DFT results

r²SCAN run on underdense amorphous InGaZnO4 of density 5.24 g/cm³, In atom (bonded to 5 O; 3.67 Å from the defect) at interstitial H (charge -1; as a hydroxyl; nearest metals Ga at 2.4 Å, Zn at 2.5 Å, Ga at 3.1 Å, Ga at 3.6 Å and Zn at 3.6 Å) (remark: such values missed their lab check, which had only other elements; a learned potential made the glass; it may ionize in a larger cell; metals trap two of the electrons, and in HSE06 such forms are almost never as stable as charge +1; includes a lasting rearrangement of the glass) finished: ¹¹⁵In NQCC (C_Q) = -140 MHz, quadrupolar asymmetry parameter η_Q = 0.55